Simulation summary

At the r2SCAN level, Hf₂GeSiTe₂ (space group P4̄m2, tetragonal) ((001) biaxial strain, ε = +2%) (remark: doubtful: it relaxed to a cell whose proportions differ from the given one's by over 8%) shows a density of states within about 0.2 eV of the Fermi energy of 0.194 states/eV per atom, an energy relative to the unstrained structure of 11.39 meV per atom and a mean in-plane normal stress in the tension-positive convention of 3.833 GPa. According to LDA, AlCo (space group R3̄m, rhombohedral) has a density of states within about 0.2 eV of the Fermi energy of 0.991 states/eV per atom, a Fermi velocity averaged over the Fermi surface of 3.391 10⁵ m/s and a largest on-site spin moment of 0.000 Bohr magnetons.